According to r2SCAN with HSE06 band edges, Coᵢ in monoclinic Al₇BN₈ (Cm) (an ordered alloy, with the pure elements as reservoirs) (remark: a lower state may be missing; not checked against measurements) has a formation energy with Fermi level in mid gap of 2.89 eV and a most stable charge with Fermi level in mid gap of 1 e.
At the DFT-r2SCAN level, Au(Y) in trigonal YOF shows a distance from the Au atom to its nearest neighbour, O (charge 0) of 1.94 Å, a displacement of the Au atom from the lattice site (charge 0) of 0.99 Å, a distance from the Au atom to its nearest neighbour, O (charge -1) of 2.04 Å, a displacement of the Au atom from the lattice site (charge -1) of 0.88 Å, a distance from the Au atom to its nearest neighbour, O (charge -2) of 2.03 Å and a displacement of the Au atom from the lattice site (charge -2) of 0.92 Å.
At the transition-state theory with Eckart tunneling on PBE0-D3(BJ)//ωB97X-D3(BJ) level, the gas-phase reaction between Ta(CH₃O)₅ and CH₃ yielding Ta(CH₃O)₄(HCHO) and CH₄ by abstraction (remark: not checked against measurements) shows a log10 of the rate constant in cm³ molecule⁻¹ s⁻¹ (100 °C, high-pressure limit) of -16.7, a log10 of the rate constant in cm³ molecule⁻¹ s⁻¹ (200 °C, high-pressure limit) of -16.2, a log10 of the rate constant in cm³ molecule⁻¹ s⁻¹ (300 °C, high-pressure limit) of -15.7 and a log10 of the rate constant in cm³ molecule⁻¹ s⁻¹ (400 °C, high-pressure limit) of -15.4.
According to rev-vdW-DF2, the reaction Al(iPr-amd)(CH3)* → Al(iPr-amd)* + CH3* on Al-terminated Ni2Al3(10-11) (iPr-amd: N,N'-diisopropylacetamidinate) (remark: a much lower path may exist) has a Al-C distance in the transition state (breaking bond) of 2.55 Å, a magnitude of the transition state's imaginary frequency (rigid slab) of 72 cm-1, a net Bader charge on the adsorbate in the transition state of -0.63 e and a zero-point correction to the forward barrier of -0.01 eV.
At the DFT-HSE06 level, Os(Sn) in cassiterite (SnO₂) (charge +3, spin 1/2, about D2h symmetry, nucleus: O with 3 Sn at 2.04 to 2.12 Å, 3.76 Å from the atom with the most spin, mean of 4 alike) shows an isotropic ¹⁷O hyperfine coupling a of -8.72 MHz, an axial ¹⁷O hyperfine coupling b (A∥ = a + 2b) of -3.33 MHz, a quadrupole coupling eQVzz/h of ¹⁷O of 7.10 MHz, a field-gradient asymmetry η of 0.31, a net spin on the atom (in its Voronoi cell) of 0.019 electrons and a net s spin on the atom (in its PAW sphere) of 0.001 electrons.
At the DFT-r2SCAN level, one impact of a neutral 50 eV Ar atom on clean amorphous Al₂O₃ surface (incident along the normal, on a line that passes 0.79 Å from O 0.6 Å below the top and 0.88 Å from Al 1.2 Å below the top, slab at 0 K, at the moment of the greatest force on the projectile) (remark: not checked against measurements; one trajectory, not a mean; a learned potential made the glass) shows a potential energy (relative to the slab at rest and the projectile far away) of 21.41 eV.
According to HSE06-D3(BJ)//r2SCAN+rVV10 with a ωB97M-V cluster correction, the etch step (*O)3Zr(OH) + HCl(g) → (*O)3ZrCl + H2O(g) (HCl replacing OH; Zr in place of the reacting Si atom) on single-silanol-terminated (101) surface of α-cristobalite SiO₂ with a hydroxyl density of 4.9 nm⁻² (1.63 nm² cell) (remark: not checked against measurements) has an adsorption energy before reaction (negative if bound) of -0.53 eV.
At the DD-RSH-CAM level, Nb(Y) in monoclinic YAl₃N₄ (Cm) (an ordered alloy) shows a distance from the Nb atom to its nearest neighbour, N (charge +2) of 1.89 Å, a displacement of the Nb atom from the lattice site (charge +2) of 0.03 Å, a distance from the Nb atom to its nearest neighbour, N (charge +1) of 1.95 Å, a displacement of the Nb atom from the lattice site (charge +1) of 0.01 Å, a distance from the Nb atom to its nearest neighbour, N (charge 0) of 2.02 Å and a displacement of the Nb atom from the lattice site (charge 0) of 0.14 Å.
At the HSE06 ΔSCF on r2SCAN+rVV10 geometries level, an O atom (in C12H10Co2O6; bonded to C, and to Al of the surface; O-C 1.19 Å, O-surface Al 2.02 Å) of reacted dicobalt hexacarbonyl tert-butylacetylene (rearranged) on bare AlN(10-10) (coverage 0.59 per nm²) (remark: its lab check passed, but had no case like this; other products may be lower; less sure, as electrons probably drifted into a level that the hole pulls down) shows a core-level O 1s binding energy (from the vacuum level of the adsorbate-free surface, calibrated to one measured line) of 538.77 eV.
According to DFT-r2SCAN, B(Be)-B(Be) in bromellite (BeO) (charge -2) (remark: leaves out electrons in basins with no nucleus) has a Bader charge of Be (one atom 3.5 Å from the defect's centre) of 1.72 e, a Bader charge of Be (one atom 3.6 Å from the defect's centre) of 1.71 e and a Bader charge of O (one atom 4.3 Å from the defect's centre) of -1.69 e.
At the r2SCAN with half a core hole level, an O atom (neighbours Ga at 1.84 Å (which has 5 O), In at 2.09 Å (5 O), In at 2.17 Å (6 O)) in amorphous In-Ga-Zn-O (In:Ga:Zn = 4:1:1) (defect-free, quenched sample 6, 1 eV broadening, energy scale calibrated to ZnO's measured peak) (remark: such values missed their lab check; a learned potential made the glass) shows an onset of the O K-edge absorption (where the cross-section reaches 0.25 Mb) of 531.78 eV, a centroid of the O K-edge absorption (over 528 to 548 eV) of 538.67 eV, a peak energy of the O K-edge absorption (1st of 2 peaks) of 533.9 eV and a peak energy of the O K-edge absorption (2nd of 2 peaks) of 539.1 eV.
At the DFT (LDA) level, wurtzite-type Al₀.₇₅Sc₀.₂₅N with calcium substituted on 8.33% and titanium on 8.33% of the cation sites (stress-free, one quasi-random Al28Sc12Ti4Ca4N48 cell, uniform polarization reversal through the layered hexagonal structure) (remark: not checked against measurements) shows a switching barrier of 47.6 meV per formula unit, an energy of the reversed state relative to the start, with the dopants left in place of 17.8 meV per formula unit and a spontaneous polarization (half the charge switched along c) of 103.7 μC/cm².